| Crystal | Symmetry | Case | Functional | Remark | Result |
|---|---|---|---|---|---|
| Au₂SnBi₂ | #11 | - | MACE-MPA-0 (machine-learned potential) | - | bulk modulus 47 GPa |
| ordered GeSe₀.₂₅Te₀.₇₅ | #6 | - | DFT-HSE06 | doubtful | median energy of the optical transitions 1.713 eV |
| B1 neptunium monoselenide(110) surface | - | 10.1 Å film | DFT-PBEsol | - | surface energy 1.30 J/m² |
| V₆MnCo | #123 | neutral manganese-on-cobalt antisite, 32-atom cell | r²SCAN+rVV10 | - | density of states within about 0.4 eV of the Fermi level 0.871 states/eV per atom |
| Mg₄Pt₅Al | #123 | neutral magnesium-on-aluminum antisite, 40-atom cell, from the pure elements | PET-OMat-S (machine-learned potential) | - | formation energy 0.35 eV |
| WMoS2Te2 | - | Se substituting for S (next to 1 Mo and 2 W) in a sheet, 1 in 12 | DFT-r2SCAN | - | substitution energy 0.26 eV |
| CaScCuS3 | Cmcm | Y substituting for Sc, 1 in 6 | PET-MAD-S 1.6 (machine-learned potential) | - | substitution energy -0.51 eV |
| RuNiCuAl₂ | #107 | - | PET-OMat-S (machine-learned potential) | without LO-TO splitting | highest zone-center phonon frequency 326 cm⁻¹ |
| AgFeS2 | I-42d | - | DFT-r2SCAN | - | largest spin moment on one atom 3.473 μB |
| TaSn2Se6 | C2/m | sheet, 1 layer | DFT (LDA) | - | density of states within about 0.2 eV of the Fermi level 0.200 states/eV per atom |
| ScRhCu₂(100) surface | #139 | 3.7 Å film | DFT-PBEsol | - | work function 3.49 eV |
| MgTi₃Co₄ | #166 | nickel atom occupying a cobalt lattice site (next to 6 Co, 1 Mg and 7 Ti), 1 in 16 | DFT-r2SCAN | - | density of states within about 0.4 eV of the Fermi level 0.398 states/eV per atom; spin polarisation near the Fermi level 64.49 %; net spin moment of the cell 9.083 μB; largest spin moment on one atom 1.233 μB |
| Cd₃HgZnS₅(112̄0) surface | #160 | 6.1 Å film | DFT-PBEsol | - | calculated band gap 1.60 eV |
| Cr₃Rh₄(100) surface | #139 | 6.6 Å film | DFT-PBEsol | doubtful | density of states within about 0.2 eV of the Fermi level 1.197 states/eV per atom; spin polarisation near the Fermi level 4.08 %; largest spin moment on one atom 1.754 μB |
| CaZnSi(112̄0) surface | #194 | 10.4 Å film | DFT (LDA) | - | density of states within about 0.2 eV of the Fermi level 0.284 states/eV per atom |
| ordered Sr₄As₀.₅P₂.₅ | #82 | - | DFT-PBEsol | - | density of states within about 0.4 eV of the Fermi level 0.837 states/eV per atom |
| rock-salt gadolinium monophosphide(001) surface | - | 11.3 Å film | LDA (VWN) | - | calculated band gap 0.00 eV |
| SrBiFeTiO₆ | #146 | selenium atom occupying an oxygen lattice site (next to 1 Fe and 1 Ti), 1 in 24 | DD-r²SCANH | not the ground state | calculated widest gap near the Fermi level 2.671 eV; calculated gap between filled and empty levels 2.671 eV; net spin moment of the cell 20 μB; largest spin moment on one atom 4.027 μB |
| Nb₂V₂C₃(001) surface | #12 | 5.0 Å film | HSE03 | - | density of states within about 0.2 eV of the Fermi level 0.353 states/eV per atom |
| NbVMo₂B₄ | #38 | - | MACE-MPA-0 (machine-learned potential) | - | shear modulus (Hill average) 195.0 GPa; Young's modulus (Hill average) 486.0 GPa; Poisson's ratio (Hill average) 0.246; longitudinal speed of sound in a polycrystal 8.730 km/s; transverse speed of sound in a polycrystal 5.066 km/s; elastic Debye temperature 767.9 K |
| Cs5CuAs2 | R-3m | - | PET-OMat-S+D3(BJ) (machine-learned potential) | - | lowest optical phonon at the zone centre (negative if imaginary) 34.13 cm⁻¹ |
| Rh (elemental rhodium) | #225 | - | TPSS | - | density of states within about 0.4 eV of the Fermi level 1.392 states/eV per atom |
| Pd₂Ag₅ | #12 | lead atom occupying a silver lattice site (site 1 of 3), 1 in 20 | MS0 | - | density of states within about 0.4 eV of the Fermi level 0.309 states/eV per atom |
| La₂Pd₂Ge | #127 | - | MACE-MPA-0 (machine-learned potential) | - | volume 24.1 Å³ per atom |